Calculated properties

Q: What does r²SCAN give for Tb₄PtGa₁₂ [Im3̄m, no. 229]?
A: The lightness (L*) is 82, the CIELAB a* (+ red, − green) is 1, the b* coordinate in CIELAB colour space is -1 and the CIELAB chroma is 1.

Task: estimate the r²SCAN result for ordered Hf₀.₅Zr₀.₅Nb₇ [Cmmm, no. 65].
Answer: mean atomic volume 18.5 A^3/atom